wurtzite Al₀.₇₅Sc₀.₂₅N doped with 8.33% Y on the cation sites, Al₃₂Sc₁₂Y₄N₄₈ SQS (one configuration), (0001) film strained biaxially by -2%, homogeneous +P to -P or reverse switching through the layered hexagonal structure by r²SCAN+rVV10 → half of the polarisation reversal 2P_s along the c-axis 121.1 μC cm⁻², mean anion–cation relative displacement 1.186 Å, path-averaged effective charge of an anion -2.94 e
free-standing wurtzite (P6_3mc) GaN(10-10) slab with 5 cation layers, clean slab by r²SCAN+rVV10 (remark: not checked against measurements) → ratio of mid-film to bulk polar displacement along the bulk polar direction 101 %, magnitude of the in-plane cation–anion polar displacement at the film center 0.645 Å, absolute out-of-plane polar displacement of the cations with respect to the anions at mid-film 0.000 Å
amorphous oxide of In and Ga in the atomic ratio 1:5, nearest metal to an H on metal at an O vacancy holding one H (charge +1) by HSE06 ΔSCF on r²SCAN geometries (remark: not checked against measurements; a learned potential made the glass; some sites include a lasting rearrangement of the glass) → 1σ spread of the Ga 2p core-level binding-energy shift over 6 sites where that atom is Ga 0.31 eV
dissociation of adsorbed Al(CH₂CHCH₂)I into adsorbed Al(CH₂CHCH₂) and I on the Al/Co-terminated CoAl(110) surface by optB88-vdW//rev-vdW-DF2 (remark: this method puts whole depositions too far uphill) → reaction energy with each species adsorbed separately -0.38 eV